Compound; Space group; System; Theory; Remark; Result
4H-carborundum; P6_3mc; selenium-for-carbon substitution, 4H polytype, charge +2, on the C site with 4 Si at 1.89 Å, atom: Si with 3 C at 1.83 Å and 1 Se at 2.26 Å, 2.3 Å from the defect; DFT (r2SCAN); -; "ground-state partial charge on silicon from Bader analysis 2.71 e; defect-induced change in the Bader charge on silicon -0.03 e"
bare CoSi2(111), ending in a Si-Co-Si trilayer; -; "surface Si atom (bonded to 3 Co and 2 Si, and to Cl of the adsorbate; level with the adsorbate-free surface's top heavy atom) beside reacted GaCl3 (split into Cl2Ga (on Co and Si) and Cl (on Co and Si)), coverage 0.91 per nm²"; r²SCAN on r²SCAN+rVV10 geometries; other products may be lower; "Bader effective charge of silicon in the ground state 0.91 e; atoms-in-molecules (AIM) charge on Si with the core vacancy present and its charge counted -0.03 e"
amorphous SiO2 with 4.1 Si-CH3 per nm²; -; "surface Si atom (bonded to 3 O, and to O of the adsorbate; 1.5 Å below the adsorbate-free surface's top heavy atom) beside reacted NO (turned into CH3NO (with CH3 from the slab, on Si)), coverage 0.69 per nm²"; r²SCAN on r²SCAN+rVV10 geometries; "one small patch, and a learned potential made the glass; other products may be lower"; "Bader effective charge of silicon in the ground state 3.20 e; atoms-in-molecules (AIM) charge on Si with the core vacancy present and its charge counted 3.43 e"
an extra Si atom in amorphous Ru46W28N26; -; relaxed from the largest voids, mean over sites; DFT (r2SCAN); a learned potential made the glass; "Si Bader charge in the transition state for the lowest-barrier migration hop 1.18 e; atoms-in-molecules (AIM) volume of Si at the saddle of the easiest diffusion jump 10.8 Å³; magnetic moment on Si at the transition state for the lowest-energy-barrier hop 0 μ_B; dNN(Si) at the saddle point of the lowest-barrier hop 1.97 Å"
hydroxylated m-HfO2(-111) slab with 2.3 singly coordinated and 2.3 bridge-bonded OH groups per nm² of surface; -; Si atom (bonded to 2 H and 2 N, and to O of the surface) of intact adsorbed SiH2(NMe2)2, adsorption density 0.76 nm⁻²; r²SCAN on r²SCAN+rVV10 geometries; a bond of the surface opens; "Bader effective charge of silicon in the ground state 2.97 e; atoms-in-molecules (AIM) charge on Si with the core vacancy present and its charge counted 2.59 e; adsorbate's uptake of Bader electrons in response to core ionisation (overstates the charge transfer) 0.32"
bare Si(100) slab with p(2×2) dimer buckling; -; "surface Si atom (bonded to 3 Si, and to N of the adsorbate; 0.2 Å below the adsorbate-free surface's top heavy atom) beside reacted Ta(NtBu)(NEt2)3 (split into C12H29N3Ta (on Si) and C4H10N (on Si)), adsorption density 0.42 nm⁻²"; r²SCAN on r²SCAN+rVV10 geometries; other products may be lower; "Bader effective charge of silicon in the ground state 0.91 e; atoms-in-molecules (AIM) charge on Si with the core vacancy present and its charge counted -0.19 e"
bare C54-TiSi2(001); -; "surface Si atom (bonded to Si and 4 Ti, and to C of the adsorbate; 0.1 Å above the adsorbate-free surface's top heavy atom) beside intact adsorbed RuCp2, coverage 0.64 per nm²"; r²SCAN on r²SCAN+rVV10 geometries; "the thin slab distorts; the surface is metastable, as it has a lower form; partly dissociated, with a bond stretched by over 18%; a bond of the surface opens"; "Bader effective charge of silicon in the ground state 0.16 e; atoms-in-molecules (AIM) charge on Si with the core vacancy present and its charge counted -0.56 e"
adsorbate-free β-Si3N4(0001); -; "surface Si atom (bonded to 3 N, and to O of the adsorbate; 0.3 Å below the adsorbate-free surface's top heavy atom; Si-N 1.62 to 1.78 Å, Si-adsorbate O 1.69 Å; one of 2 alike) beside reacted dicobalt hexacarbonyl tert-butylacetylene (split into C12H9Co2O6 (on N and Si) and H (on N)), adsorption density 0.67 nm⁻²"; r²SCAN on r²SCAN+rVV10 geometries; "the surface is metastable, as it has a lower form; other products may be lower"; "Bader effective charge of silicon in the ground state 3.09 e; atoms-in-molecules (AIM) charge on Si with the core vacancy present and its charge counted 3.10 e; spread of the Si 2p3/2 initial-state shifts across like atoms (highest minus lowest) 0.22 eV"